Computed values

GaB3N4 (Cm) / mTASK / hole mass (harmonic mean over directions) 0.770 m_e
Cs2MgI4 (I4/mmm) / AK13 (remark: doubtful) / hole mass (harmonic mean over directions) 1.295 m_e
YScN2 (P3m1) / r²SCAN+SOC / hole mass (harmonic mean over directions) 0.397 m_e
RbNaLi2Se2 (P4mm) / optB88-vdW (remark: doubtful) / hole mass (harmonic mean over directions) 0.939 m_e
GaAlPSb (P-4m2) / r²SCAN / hole mass (harmonic mean over directions) 0.194 m_e
InSb3Se3Te3 (Pm) / r²SCAN+rVV10 (remark: doubtful: the gap is so narrow that the bands may be inverted) / hole mass (harmonic mean over directions) 0.253 m_e
HfSn3S3Se5 (P3m1) / DFT-LDA / hole mass (harmonic mean over directions) 0.730 m_e
Sr2CdPbS4 (P2/m) / rev-vdW-DF2 / hole mass (harmonic mean over directions) 0.566 m_e